{"compound": "Zr-Cd-Al compound ZrCdAl2", "space_group": "No. 123", "method": "HSEsol+SOC", "volume [Å³/atom]": 17.9}